Computed values

TPSSh run on Ta2NbAsP2 (Cc) (remark: doubtful: it includes the strain energy of another functional's geometry) finished: mixing energy relative to Nb3AsP2 and Ta3AsP2 in the Fdd2 structure = -1.461 meV per atom